Simulation summary

a-HfO2 (initially 6.7 OH/nm²) with 3.3 OH/nm² replaced by Br, 1.20 nm² slab cell
functional: HSE06//r2SCAN+rVV10
remark: a rebuilt layer, which a real surface needn't reach; one patch of a glass that a learned potential made
shift of the vacuum level from the unmodified surface, relative to the potential deep in the slab: 1.56 eV

a-In–Ga–Zn–O with cation ratio In:Ga:Zn = 4:1:1, O atom (neighbours Ga at 1.89 Å (which has 4 O), Zn at 2.08 Å (4 O), In at 2.14 Å (6 O), In at 2.40 Å (6 O)), pristine structure from quench run 3, 1 eV line broadening, absolute energy scale set by the measured peak of ZnO
functional: r2SCAN with a full core hole
remark: not checked against measurements; a learned potential made the glass
oxygen K-edge photoabsorption cross section at peak 1 of 2: 1.50 Mb
oxygen K-edge photoabsorption cross section at peak 2 of 2: 0.53 Mb

a-In–Ga–Zn–O with cation ratio In:Ga:Zn = 3:1:1, O atom (bonded to 4 In; 3.17 Å from the defect) at an O vacancy (charge +2; the missing O was bonded to 2 In, 1 Ga and 1 Zn; nearest metals Zn at 2.1 Å, In at 2.5 Å, In at 2.5 Å, Ga at 2.7 Å and In at 3.5 Å)
functional: LAK on r2SCAN geometries
remark: such values missed their lab check; a learned potential made the glass; includes a lasting rearrangement of the glass
¹⁷O quadrupole coupling constant (C_Q): -2.12 MHz

reaction of H2O with Si(GeH3)4 in water to give Si(OH)(GeH3)3 and GeH4, 1 mol dm⁻³ in pure water, undissociated forms, no explicit solvent
functional: LC-ωPBE-D3(BJ)/SMD//B3LYP-D4
remark: checked against only a few measurements
Gibbs free energy of reaction at 25 °C: -29.8 kJ/mol

hydroxylated m-ZrO2(-111), bridging OH coverage 4.5 nm⁻², reaction Mo(NMe2)4 → Mo(NMe2)3* + NMe2* (with further changes of bonds; Mo(NMe2)4 = tetrakis(dimethylamido)molybdenum), 1.33 nm² surface unit cell, gas-phase pressure of 10 Pa
functional: transition-state theory on HSE06-D3(BJ)//r2SCAN+rVV10
remark: r2SCAN+rVV10 missed its lab check on sticking probabilities; a lower path may exist; includes a rearrangement of the surface; its electronic state is in doubt; with estimated vibrations
log10 of the rate constant from the adsorbed state in s⁻¹ at 250 °C: -0.7

4H-SiC (space group P63mc), N on C's site next to a vacancy of C, in its lowest form at each charge
functional: hybrid DFT (HSE06)
remark: not checked against measurements
lowest diagonal component of the elastic dipole tensor in its principal axes, for charge state -1 and a Fermi level at the valence band edge (positive if it swells the crystal): -26.7 eV
intermediate principal component of the defect elastic dipole in charge state -1, Fermi energy at the valence-band maximum, positive for a defect that expands the host: 1.8 eV
most positive principal value of the elastic dipole tensor for charge state -1, Fermi level pinned at the VBM (positive for an expansive defect): 16.6 eV

a Si dangling bond (backed by three O) near the interface of SiO2 on the polar faces of 4H-SiC, 4.6 Å into the amorphous SiO2 from interface 1, the Si face, (0001), of 4H-SiC against SiO2
functional: hybrid DFT (HSE06)
remark: one site in one model; this method missed its lab check
thermodynamic transition level ε(+1/0) relative to the 4H-SiC valence band maximum: 2.06 eV
depth of the +1/0 charge transition level below the conduction band edge of 4H-SiC: 1.07 eV
(+1/0) charge transition level above the a-SiO2 VBM: 4.41 eV
EC − Et (+1/0, a-SiO2): 3.06 eV
thermodynamic transition level ε(0/-1) relative to the 4H-SiC valence band maximum: 3.11 eV
depth of the 0/-1 charge transition level below the conduction band edge of 4H-SiC: 0.03 eV

interstitial C at the metastable form of the coincidence interface of IrAl(110) with O-terminated α-quartz SiO2(0001), most energetically favourable site, 1 impurity atom per 1.27 nm², cell matching 10:6, misorientation 0°, strain on SiO2 1.4%/-0.6%
functional: DFT (r2SCAN)
remark: an idealized interface, with no sites tried inside the SiO2; the partner has distorted; the clean interface may be only metastable; the host has moments that may be an artifact
nearest Ir neighbor distance of the C solute: 1.83 Å
q_Bader of the C solute: -0.47 e
Voronoi atomic volume of segregated C: 15.3 Å^3

10-cation-layer α-Ga2O3(01-12) slab (corundum, R-3c) in vacuum, bare slab, Miller indices for a 5.0 × 5.0 × 13.4 Å cell
functional: r2SCAN+rVV10
remark: not checked against measurements
effective coordination number (ECN) in cation layer 1 from the surface, top and bottom averaged: 4.7
effective coordination number (ECN) in cation layer 2 from the surface, top and bottom averaged: 5.7
effective coordination number (ECN) in cation layer 3 from the surface, top and bottom averaged: 5.7
effective coordination number (ECN) in cation layer 4 from the surface, top and bottom averaged: 5.7
effective coordination number (ECN) in cation layer 5 from the surface, top and bottom averaged: 5.8

water-induced Ge–H bond rupture in Ge(SiH3)2F–H, a cluster model for SiGe, in aqueous solution, associative mechanism, in pure water, 3 extra water molecules treated explicitly
functional: r2SCAN-D4/SMD//B3LYP-D4
remark: this method missed its lab check; no saddle was found, so a constrained structure stands in for it
G(TS1) − G(separated reactants) for Ge–O formation at 25 °C: 25.7 kJ/mol

Co(0001)-supported Co6 cluster, lowest-energy isomer identified, without surface reaction
functional: r2SCAN+rVV10
remark: this method missed its lab check; a larger cell may hold a lower, longer shape
Eb/n relative to isolated adatoms (positive = attractive): 0.36 eV
dissociation energy for loss of one atom as an isolated adatom: 0.60 eV
per-atom atomization energy of the supported cluster, to free atoms and the bare surface: 4.32 eV
E_frag (4 + 2 atoms, fragments adsorbed): 1.02 eV
E_frag (3 + 3 atoms, fragments adsorbed): 0.91 eV

thermal ALD of RuAl on Al-terminated RuAl(100) from Ru(dmbd)(CO)3, then AlCl3, then H2, doses: 10 Pa for 2 s then 100 Pa for 10 s then 100 Pa for 10 s, with 5 s purges, dmbd: 2,3-dimethylbutadiene
functional: a mean-field microkinetic model on r2SCAN+rVV10//rev-vdW-DF2 (worse than guessing on published processes)
remark: this model missed its lab check; growth from the precursor alone may be false; the model has no sink for the precursor's carbon, so any that stays limits growth; no growth of RuAl, with solid C favoured; that may be false, as this functional puts deposition too far uphill
net Al atom uptake per ALD cycle at 100 °C: 0.00 atoms/nm²
net Ru atom uptake per ALD cycle at 100 °C: 0.00 atoms/nm²
net Al atom uptake per ALD cycle at 200 °C: 0.00 atoms/nm²
net Ru atom uptake per ALD cycle at 200 °C: 0.00 atoms/nm²
net Al atom uptake per ALD cycle at 300 °C: 0.00 atoms/nm²
net Ru atom uptake per ALD cycle at 300 °C: 0.00 atoms/nm²

gas-phase reaction IrF6 → IrF5 + F
functional: RPBE//PBE0-D3(BJ)
remark: not checked against measurements
reaction enthalpy ΔrH at T = 298 K: 333.3 kJ/mol

TaN (space group P-6m2, no. 187), V_N–B complex, B coordinated by 6 Ta
functional: DFT (r2SCAN)
minimum B-Ta distance: 2.24 Å
distance from B to the nearest ideal N lattice site (vacant): 0.00 Å

CCCH2CHCCHCH2CH ring adsorbed on Ir(111)
functional: RPBE//rev-vdW-DF2
remark: the same calculation in rev-vdW-DF2 missed its lab check
formation energy relative to CH4(g) and H2(g): 10.19 eV

gaseous Zr(OEt)2, name: diethoxozirconium
functional: B2GP-PLYP-D3(BJ)//ωB97X-D3(BJ)
remark: not checked against measurements; a ground state's spin is unsure
ionization energy without geometry relaxation: 5.76 eV
IP_ad: 5.54 eV
EA_ad: 0.64 eV

OH_Se defect in free-standing single-layer 2H-WSe2
functional: rev-vdW-DF2
thermodynamically stable charge state with the Fermi level at mid-gap: 1 e

melt-quenched amorphous InGaZnO4 (quench rate 270 K/ps), O atom (bonded to 3 Ga; 2.78 Å from the defect) at an O vacancy holding one H (charge +1; as H on metal; the missing O was bonded to 1 In, 1 Ga and 2 Zn; nearest metals Ga at 1.9 Å, In at 2.2 Å, Zn at 2.3 Å, Zn at 2.5 Å and Zn at 3.6 Å)
functional: DFT (r2SCAN)
remark: not checked against measurements; a learned potential made the glass; includes a lasting rearrangement of the glass; without the cell's charged background, about 0.2 eV higher per unit of positive charge; with the core hole its sign may differ
initial-state O 1s binding energy relative to the average for oxygen in the defect-free film: -0.23 eV
initial-state chemical shift of the O 1s XPS binding energy from the same atom's defect-free value: -0.30 eV

B-Ta2O5 (space group C2/c), Rh on Ta's site
functional: DFT (r2SCAN)
nearest-neighbour distance dNN of Rh (neighbour: O), charge -3: 1.98 Å
Δr(Rh) from the lattice site, q = -3: 0.17 Å

β-Si3N4(0001) (clean surface), etch step CH2F2(g) → CH2F (on 1 N) + F (on 1 Si) (CH2F2 breaking its C-F bond), A_cell = 1.50 nm²
functional: r2SCAN+rVV10
remark: the surface is metastable, as it has a lower form
fluorine–carbon separation in the transition state for the bond that breaks: 2.36 Å

amorphous TiO2 surface with an OH density of 4.1 nm⁻², reaction Hf(NMe2)4 → Hf(NMe2)3* + NMe2* (Hf(NMe2)4 = tetrakis(dimethylamido)hafnium), in-plane cell area 1.46 nm²
functional: optB88-vdW//r2SCAN+rVV10
remark: not checked against measurements; one patch of a glass that a learned potential made
ΔE, separated reactants → adsorbed products: -1.71 eV

pristine (0001) facet of Ru, ordered monolayer of the thiol C12H10S (R-SH → RS* + ½ H2, R = biphenyl-4-yl), 3.17 × 10¹⁴ molecules/cm², 1 per cell
functional: rev-vdW-DF2
average number of molecule–surface bonds: 3 per molecule
avg. bond length, adsorbate S to substrate Ru: 2.55 Å

interstitial H segregated to the NiAl(110)/3C-SiC(111) interface with Si termination of the SiC, A = 1.16 nm² per solute, coincidence lattice of 10:14 surface meshes, azimuthal rotation 10.9°, SiC strained by 1.4% and -0.6%
functional: DFT (r2SCAN)
remark: this method missed its lab check; an idealized interface, with no sites tried inside the SiC; includes a transfer of charge that parted faces wouldn't have
Δ(2γ_int) per solute atom in the Rice-Wang model, solute on the SiC fracture surface (negative = embrittling): -1.66 eV
shift in the work of separation per unit interface area due to segregation, for cleavage leaving the solute on SiC: -0.23 J/m²

gas-phase dissociative ionization e⁻ + TaCl(OEt) → Ta(OEt) + Cl⁺ + 2 e⁻
functional: ωB97M-V//ωB97X-D3(BJ)
remark: not checked against measurements; a ground state's spin is unsure; spin-contaminated
thermochemical reaction threshold ΔE(0 K): 18.41 eV

CrB-type NiB
functional: DFT-PBEsol
remark: not checked against measurements
Sharvin conductance per unit area through the (111) plane: 0.681 ×10¹⁵ S/m²
orientation-averaged ballistic conductance per unit area: 0.695 ×10¹⁵ S/m²

isolated B⁰–Au⁰ atom pair, lowest state found, impact parameter b = 0, vs. Ecm
functional: scalar-relativistic Hartree-Fock
remark: not checked against measurements
r_min(E = 1 eV): 1.564 Å
r_min(E = 3 eV): 1.464 Å
r_min(E = 10 eV): 1.280 Å
r_min(E = 30 eV): 1.075 Å
r_min(E = 100 eV): 0.842 Å
r_min(E = 300 eV): 0.636 Å

a-In–Ga–Zn–O with cation ratio In:Ga:Zn = 1:3:6, O atom (neighbours Zn at 1.91 Å (which has 3 O), Zn at 2.00 Å (5 O), Zn at 2.01 Å (3 O), Zn at 2.14 Å (4 O); 2.72 Å from the defect) at an O vacancy holding two H (charge 0; as two H on metals; the missing O was bonded to 1 In, 1 Ga and 2 Zn; nearest metals Ga at 1.8 Å, Zn at 1.8 Å, Zn at 2.5 Å, In at 2.9 Å and Zn at 3.5 Å)
functional: LAK on r2SCAN geometries
remark: such values missed their lab check; a learned potential made the glass; includes a lasting rearrangement of the glass
¹⁷O quadrupole coupling constant (C_Q): -2.79 MHz
ηQ: 0.33

rutile-structured TiO2 with Ti-site co-substitution of 1 Ba and 2 Ta per 16-f.u. supercell, lowest-energy configuration found, relaxed to zero stress, space group P1, parent rutile axes with a ≤ b
functional: r2SCAN+rVV10
remark: this method missed its lab check; the rutile cell is partly reconstructed; the rutile cell can't hold a distortion that may lower it; the cell is polar, so this may be a frozen ferroelectric's response; undoped rutile TiO2 comes out much too soft
polar soft-mode frequency ωSM along a: 87 cm^-1
soft-mode frequency (E ∥ b): 87 cm^-1
ω_soft (E ∥ c): 63 cm^-1
fractional soft-mode contribution to ε_ion along a: 0.17
relative contribution of the soft mode to the lattice dielectric constant along b: 0.16
soft-mode fraction of the ionic dielectric tensor component ε_ion,cc: 0.20

reaction of HF with GeHF(SiH3)2 in water to give GeF2(SiH3)2 and H2, 1 mol dm⁻³ in pure water, undissociated forms, no explicit solvent
functional: LC-ωPBE-D3(BJ)/SMD//B3LYP-D4
remark: checked against only a few measurements; the continuum hydrates HF too weakly
Gibbs free energy of reaction at 25 °C: -36.3 kJ/mol

ferroelectric Pca21 HfO2 with the Y_Hf–V_O pair at a head-to-tail 90° (011) domain wall, a twin that exchanges b and c, by the operation (a,c,b), charge +1, defect at (0.5, 0, 0.5) and (0.25, -0.25, 0.75) of the non-polar parent's cell, 3-fold O site, one defect per 74 Å² of wall
functional: HSE06 on r2SCAN+rVV10 geometries
remark: not checked against measurements; the periodic cell distorts the wall's potential step; the wall slides freely from some places; uncorrected for its images' field, which can attract the wall
binding energy between defect and domain wall, Eb > 0 for attraction: 0.878 eV

amorphous In-Ga-Zn oxide (In:Ga:Zn = 1:4:1), In atom (bonded to 5 O at 2.02 to 2.56 Å), defect-free, quenched sample 1
functional: r2SCAN with semicore states
remark: such values missed their lab check, which had only other elements; a learned potential made the glass
C_Q(¹¹⁵In): 299 MHz

isolated Ar⁰–Nb⁰ atom pair, lowest-lying state found, measured from the free-atom dissociation limit
functional: scalar-relativistic LDA
remark: not checked against measurements
interaction energy at a separation of 0.6 Å: 778.9 eV
interaction energy at a separation of 0.7 Å: 481.8 eV
interaction energy at a separation of 0.8 Å: 305.4 eV
interaction energy at a separation of 0.9 Å: 193.4 eV
interaction energy at a separation of 1 Å: 124.0 eV
interaction energy at a separation of 1.1 Å: 82.52 eV